First-principles data

rev-vdW-DF2//r2SCAN+rVV10 run on bare Cu(111), reaction RuO4 → RuO3* + O* (dissociative adsorption), 0.88 nm² cell (remark: not checked against measurements; a structure isn't fully relaxed) finished: reaction energy relative to the separated reactants = -1.96 eV
ωB97M-V//r2SCAN+rVV10 run on methylated a-SiO₂ representing SiOCH, with surface densities of 2.8 nm⁻² for Si-CH₃ and 1.4 nm⁻² for OH, reaction O-H* + AlCl3 → O-AlCl2* + HCl at a full inhibitor layer of (dimethylamino)trimethylsilane (bound by SiMe3(NMe2) + H* → SiC3H9* + C2H7N; 0.7 per nm²), lateral cell area: 1.45 nm² (remark: not checked against measurements; one patch of a glass that a learned potential made; the slab may have a lower form) finished: overall energy change of reaction from isolated reactants to isolated products = 0.52 eV
optB88-vdW//rev-vdW-DF2 run on reaction Al(C2H5)2(acac)* → Al(C2H5)(acac)* + C2H5* on Al/Rh-terminated RhAl(110), acac: acetylacetonate (remark: this method puts whole depositions too far uphill) finished: reaction energy E_rxn, non-interacting separate adsorbates = -0.30 eV
RPBE//r2SCAN+rVV10 run on otherwise H-covered Si(001)-2×1, reaction H* + Cl* → HCl(g) (recombinative desorption) at neighbouring atoms of two dimers in one row (Si-H and Ge-Cl), 2.36 nm² cell (remark: not checked against measurements) finished: net reaction energy to the desorbed, separated products = 2.26 eV, reaction energy to the adsorbed products, before desorption = 2.37 eV, product desorption energy = -0.11 eV
optB88-vdW//rev-vdW-DF2 run on reaction step from IrF₅* and AlH₃F* to IrHF₅* and AlH₂F* on the Ir(111) facet (remark: this method puts whole depositions too far uphill; a bond is so stretched that an adsorbate may be little more than its pieces) finished: reaction energy E_rxn, non-interacting separate adsorbates = 0.61 eV
rev-vdW-DF2//r2SCAN+rVV10 run on amorphous Ta2O5 with 4.7 OH per nm², reaction MoCl5 → MoCl4* + Cl* at a full inhibitor layer of acetic acid (bound by AcOH + OH* → C2H3O2* + H2O; 3.9 per nm²), less one molecule per cell,, 1.27 nm² cell (remark: not checked against measurements; in the adsorbed product the ligand only bridges to the surface; one patch of a glass that a learned potential made; the slab has a lower form) finished: reaction energy from the separated reactants to the adsorbed products = -0.74 eV
RPBE//rev-vdW-DF2 run on MoO(CH₂CHCH₂)* fragmentation step giving MoO* + CH₂CHCH₂* on an Mo(110) slab (remark: this method puts whole depositions too far uphill) finished: reaction energy E_rxn, non-interacting separate adsorbates = 0.53 eV
optB88-vdW//rev-vdW-DF2 run on the reaction BCl* → B* + Cl* on Co(0001) (remark: not checked against measurements) finished: reaction energy E_rxn, non-interacting separate adsorbates = 0.25 eV
RPBE//rev-vdW-DF2 run on elementary step C₂H₂* → 2CH* on the Ru(0001) surface (remark: not checked against measurements) finished: reaction energy E_rxn, non-interacting separate adsorbates = -0.38 eV
ωB97M-V//r2SCAN+rVV10 run on Si(111), with one H on each top Si atom, etch step (*Si)GeHCl2 → *SiCl + GeHCl(g) (GeHCl leaving), 1.15 nm² cell (remark: r2SCAN+rVV10 missed its lab check on desorption) finished: energy change of reaction through to fully separated products = 1.27 eV, E_des of the gaseous product = 0.43 eV
r2SCAN+rVV10//rev-vdW-DF2 run on the reaction SiBr3Cl* → SiBr2Cl* + Br* on Si-terminated C54-TiSi2(111) (remark: not checked against measurements) finished: reaction energy E_rxn, non-interacting separate adsorbates = -0.89 eV
r2SCAN+rVV10//rev-vdW-DF2 run on the reaction dmap* + NH3* → Hdmap* + NH2* on Ni(111), Hdmap: 1-dimethylamino-2-propanol, dmap: 1-dimethylamino-2-propoxide (remark: not checked against measurements) finished: reaction energy E_rxn, non-interacting separate adsorbates = 1.18 eV
r2SCAN+rVV10//rev-vdW-DF2 run on dissociation of adsorbed CH₂OH into HCHO* and H* on Si-terminated NbSi₂(101̄2) (remark: not checked against measurements; the surface itself rearranges) finished: reaction energy E_rxn, non-interacting separate adsorbates = -0.69 eV
rev-vdW-DF2 run on the reaction W(C2H5)F4* → WF4* + C2H5* on W(110) (remark: this method puts whole depositions too far uphill) finished: reaction energy E_rxn, non-interacting separate adsorbates = -0.73 eV
r2SCAN+rVV10//rev-vdW-DF2 run on the reaction HfHCl* → HfH* + Cl* on Hf/N-terminated HfN(100) (remark: this method puts whole depositions too far uphill; the program warned about an electronic state) finished: reaction energy E_rxn, non-interacting separate adsorbates = 0.80 eV
r2SCAN+rVV10//rev-vdW-DF2 run on dissociation of adsorbed CH₃C(CH₃)CH₃ into CH₃C(CH₂)CH₃* and H* on Al-terminated RuAl(100) (remark: not checked against measurements) finished: reaction energy E_rxn, non-interacting separate adsorbates = 0.69 eV